| Formula | Case | Functional | Remark | Result |
|---|---|---|---|---|
| a shorted capacitor of polar (Pca21) Hf0.5Zr0.5O2 (001) between Ti-ended TiN(111) electrodes | 8 cation planes thick, ordered alloy, rock-salt TiN strained to fit the film, abrupt single-domain model, polarization counted from cubic fluorite, with 1/2 F added for each outermost cation at its top interface, polarized away from the top interface | TASK on r2SCAN+rVV10 geometries | not checked against measurements | out-of-plane electric field E_film (negative if opposed to the polarization P) -2.0 MV/cm |
| (001)-oriented polar orthorhombic HfO2 (space group Pca2_1) between short-circuited nitrogen-terminated ZrN(111) electrodes | 8 cation layers thick, ZrN (NaCl structure) strained to the film's in-plane lattice, single-domain state, abrupt interfaces, polarization zero at cubic fluorite | LDA on r2SCAN+rVV10 geometries | not checked against measurements; the electrode is strained by up to 6.9%; an electrode reconstructed | out-of-plane electric field E_film (negative if opposed to the polarization P) 8.1 MV/cm |
| a shorted capacitor of monoclinic (P21/c) Hf0.5Zr0.5O2 (001) between RuAl(110) electrodes | 8 cation planes thick, ordered alloy, clamped to the polar phase's lattice, twofold axis a along the polar phase's long axis, CsCl-type RuAl strained to fit the film, abrupt single-domain model | TASK on r2SCAN+rVV10 geometries | not checked against measurements | absolute value of the out-of-plane field Ez in the film 0.0 MV/cm |
| shorted FeCAP made of (001)-oriented Pca21 Hf0.5Zr0.5O2 and W(110) electrodes | 8 cation planes, ordered alloy, bcc W strained to fit the film, single-domain abrupt model, P vs cubic fluorite, top-interface electrode layer of Ta instead of W, P↓ away from the top | LDA on r2SCAN+rVV10 geometries | not checked against measurements | out-of-plane electric field E_film (negative if opposed to the polarization P) 3.3 MV/cm |